DFT results

Re atom dissolved interstitially in amorphous NbN, starting positions at the largest voids, after relaxation, mean over sites / DFT-r2SCAN (remark: a learned potential made the glass) / Bader charge of Re at the saddle point of the lowest-barrier hop 0.53 e / atomic volume of Re from Bader analysis, saddle point of the easiest hop 17.2 Å³ / magnetic moment of Re at the saddle point of the lowest-barrier hop 0 μ_B / minimum Re–neighbour separation at the saddle point of the most facile hop 2.00 angstrom
individual Re atom on a free-standing 1H-TaS2 monolayer in which O occupies one S site of the upper S plane, transition-state structure for through-plane migration across the sheet / rev-vdW-DF2 / Bader charge on the Re atom 0.60 e / Re magnetic moment (Hirshfeld) 0.00 μ_B / net spin moment 0.0 μ_B / shortest Re–O interatomic distance 2.05 angstrom / shortest Re–S interatomic distance 2.27 angstrom / shortest Re–Ta interatomic distance 2.54 angstrom